DFT results

PET-OMat-S (machine-learned potential) predicts that Br6CsRbZn2 (#187) has a maximum zone-centre vibrational frequency of the computational cell of 183.3 cm⁻¹ and an energy of mixing ΔE_mix (reference states: CsZnBr3 and RbZnBr3, both in space group P63/mmc) of 1.076 meV/atom.

rSCAN gives As4FeNi(11-20) (#166) (thickness t = 4.1 Å) (remark: doubtful) a calculated energy gap of 0.00 eV.